DFT results

hexagonal ScZrCu4Ga2 (P-6m2, hexagonal), (11-20) facet, 8.3 Å film by PBEsol => work function 4.40 eV
CrRh2Te4 (C2/m), (110) surface, 3.8 Å film by PBEsol => mean distance to the nearest neighbour 2.541 Å, distance between the film's outermost nuclei 2.940 Å, shortest distance between two atoms 2.507 Å
tetragonal Sr2Zn4GeSi3 (P-4m2, tetragonal), neutral O_i defect, 30-atom cell by HSEsol => density of states within about 0.4 eV of the Fermi level 0.148 states/eV per atom
monoclinic Zr4CuN2 (P21/m, monoclinic), neutral v_Zr defect (4-fold site), 28-atom cell by r2SCAN => density of states within about 0.4 eV of the Fermi level 0.525 states/eV per atom
Y4SiGeS2 (I-4m2) by r2SCAN => density of states within about 0.2 eV of the Fermi level 0.157 states/eV per atom
rhombohedral ScIn3GaN5 (R3m, rhombohedral), neutral v_In defect (site 2 of 3), 30-atom cell, from the pure elements by r2SCAN+D3(BJ) (remark: doubtful: it includes the strain energy of another functional's geometry) => defect formation energy 6.46 eV
orthorhombic BSe (Fmm2, orthorhombic) by rVV10 => energy of formation -0.10 eV/atom
monoclinic MgAl2Se3S (Cm, monoclinic) by HSE06 => bulk modulus 41 GPa
monoclinic ZnS (Cm, monoclinic), C_S defect (site 4 of 5), 1 in 20 by r2SCAN => lattice constant a 6.555 Å, lattice constant b 3.787 Å, lattice constant c 15.62 Å, mean distance from the doped site to its 4 nearest neighbours 2.064 Å, change in volume per atom -1.998 %
monoclinic Pb2HgS2I2 (C2/m, monoclinic), (0 1 0) facet, 6.6 Å film by HSE06 => theoretical band gap 2.65 eV
rhombohedral Ti4TaRu3Cu2 (R3m, rhombohedral), (11-20) facet, 4.3 Å film by PBEsol => surface energy 2.17 J/m2
Fe7Co (Fmmm), (110) surface, 4.0 Å film by PBEsol => density of states within about 0.2 eV of the Fermi level 1.335 states/eV per atom, spin polarisation near the Fermi level -44.33 %, largest spin moment on one atom 2.646 μB